First-principles data

With ωB97X-D3(BJ), we obtain for gaseous Zn(OH)(acac)⁻ (doublet, anion of: (acetylacetonato)(hydroxo)zinc) a zero-point energy of 3.345 eV.
Calculations on gaseous InMe3(CO)⁺ (doublet, cation of: carbonyltrimethylindium) with ωB97X-D3(BJ) yield a zero-point energy of 3.042 eV.
Calculations on gaseous SiH(NHMe)⁻ (doublet, anion of: hydrido(methylamido)silicon) with ωB97X-D3(BJ) (remark: more diffuse functions might bind the anion more; the ion is at best metastable) yield a zero-point energy of 1.634 eV, a lowest harmonic wavenumber of 151 cm-1 and a highest harmonic wavenumber of 3585 cm-1.
Calculations on gaseous AuMe3 (name: trimethylgold) with ωB97X-D3(BJ) yield a zero-point energy of 2.950 eV.
With ωB97X-D3(BJ), we obtain for gaseous BCl2(dmp) (name: dichloro(3-dimethylaminopropyl)borane) a zero-point energy of 4.886 eV.
Calculations on gaseous CoH(chd)⁺ (doublet, rearranged, cation of: (1,3-cyclohexadiene)hydridocobalt) with ωB97X-D3(BJ) yield a zero-point energy of 3.699 eV.
Calculations on gaseous BBr3(OMe2)⁺ (doublet, cation of: tribromo(dimethyl ether)boron) with ωB97X-D3(BJ) yield a zero-point energy of 2.446 eV.
With ωB97X-D3(BJ), we obtain for gaseous tBuCl (name: tert-butyl chloride) a zero-point energy of 3.356 eV.
Calculations on gaseous Rh(acac)(CO) (name: (acetylacetonato)(carbonyl)rhodium) with ωB97X-D3(BJ) yield a zero-point energy of 3.335 eV.
With ωB97X-D3(BJ), we obtain for gaseous Mg(NH2)(NEtMe)⁺ (doublet, cation of: amido(ethylmethylamido)magnesium) a zero-point energy of 3.627 eV.
Calculations on gaseous SeCl(OMe)⁻ (doublet, anion of: chloro(methoxo)selenium) with ωB97X-D3(BJ) yield a zero-point energy of 1.134 eV, a lowest harmonic wavenumber of 44 cm-1 and a highest harmonic wavenumber of 3055 cm-1.
Calculations on gaseous Ir(CO)(NO)⁻ (doublet, anion of: carbonyl(nitrosyl)iridium) with ωB97X-D3(BJ) yield a zero-point energy of 0.388 eV, a lowest harmonic wavenumber of 67 cm-1 and a highest harmonic wavenumber of 1960 cm-1.